Calculations on Hf2Zr3O10 (space group R-3m) (pressurized to 2 GPa) with mBJ yield an electron band mass of 1.32 m_0.

With DFT (LDA), we obtain for TaTiN2 (space group P4/mmm) a lattice parameter a of 3.028 angstrom, a lattice parameter c of 4.268 angstrom, a density ρ of 10.90 g/cm³, an average nearest-neighbor distance of 2.134 angstrom, a d_min(N–first shell) of 2.134 angstrom and a distance from N to its farthest first-shell neighbor of 2.141 angstrom.

Calculations on PbTiO3 (PTO) (space group Pm-3m) (same cell size and shape as PbHfO3) with DFT-PBEsol yield a VRH shear modulus G of 64.72 GPa, an E_VRH of 159.6 GPa, an elastic constant C11 of 158.1 GPa, an elastic constant C12 of 70.46 GPa and an elastic constant C44 of 84.07 GPa. In the lab, unstrained PbTiO3 (P4mm) shows a Young's modulus of 81 GPa (298 K). In the lab, unstrained PbTiO3 (cubic paraelectric, Pm-3m) shows a C11 of 234 GPa (783 K) and a C44 of 62 GPa (783 K).

Calculations on half-Heusler ScPdSb (space group F-43m) (+2.25% biaxial strain in the (110) plane, other dimensions held) with SevenNet-l3i5+D3(BJ) (machine-learned potential) (remark: without LO-TO splitting) yield a highest-frequency Γ mode without LO–TO splitting of 203 cm-1.

Calculations on Cr3Si (space group Pm-3n) with MACE-MPA-0 (machine-learned potential) yield a formation energy of -0.33 eV per atom. When it is measured, the formation enthalpy is -141.5 kJ/mol (298 K).

With SevenNet-l3i5 (machine-learned potential), we obtain for Re3Mn3In2C2 (space group P4mm) (+0.5% biaxial strain in the (110) plane) (remark: not the ground state) a strain energy Es of 0.626 meV/atom and a direction-averaged in-plane stress σip (positive for tension) of 1.461 GPa.

Calculations on Nb4Ta2C3 (space group C2/m) with DFT (r2SCAN) yield a density of electronic states g(E) within roughly 0.2 eV on either side of the Fermi level of 0.264 states/eV per atom.

With DFT-PBEsol, we obtain for Al3AsSb2 (space group Cc) a formation energy of -0.20 eV per atom.